Simulation summary

CoIr2In3 [#164] was studied in PBEsol+SOC, where its mean density of states in a window of roughly ±0.2 eV centred on E_F equals 0.488 states/eV per atom, its highest spin moment of any atom equals 0.748 Bohr magnetons and its maximum absolute local orbital moment equals 0.043 Bohr magnetons.

Zr3CO [#148] (constrained to the Zr3NO lattice) was studied in PBEsol, where its calculated energy gap equals 0.00 eV.

UFe2In [#225] was studied in MS0 (remark: doubtful), where its volume equals 16.3 Å^3/atom.

BaMgPb [#129] was studied in SCAN, where its formation energy equals -0.67 eV per atom.

Within HSE06, FePd3Pt5 [#44] (ferromagnetic configuration) is found to have a mean density of states in a window of roughly ±0.4 eV centred on E_F of 0.467 states/eV per atom, a spin polarization ratio near the Fermi energy of -34.76 % and a highest spin moment of any atom of 3.818 Bohr magnetons.

Sr2HfIrO6 [#12] was studied in MACE-MPA-0 (machine-learned potential) (remark: without LO-TO splitting), where its maximum zone-center phonon frequency (no LO-TO splitting) equals 723 cm-1.

Within PBEsol, Tm3PbB [#221] is found to have a lattice parameter a of 4.946 Å, a mass per unit volume of 9.950 g/cc and a mean nearest-neighbor separation of 2.678 Å.

Within HSE06, Pd3Ni13 [#187] is found to have a mean density of states in a window of roughly ±0.4 eV centred on E_F of 0.395 states/eV per atom, a spin polarization ratio near the Fermi energy of -49.10 % and a highest spin moment of any atom of 1.125 Bohr magnetons.